Ti2Ni9Ir in C2/m, no. 12
functional: r2SCAN meta-GGA
energy of formation: -0.30 eV per atom

PdN4H12I8 in P21/m, no. 11
functional: r²SCAN+rVV10
electrons per atom (filled shells, I 5p): 5.1
band centre from the valence band top (filled shells, I 5p): -1.76 eV

ordered Mg2IrSn0.5Si0.5 in P-6m2, no. 187
functional: r2SCAN meta-GGA
mean interband ε2 from 800 to 2500 nm: 12

Pt5AlSi in P4/mmm, no. 123
functional: r2SCAN meta-GGA
states at Fermi level with spin-orbit coupling: 0.44 per eV per atom
cohesive energy with spin-orbit coupling: 5.56 eV/atom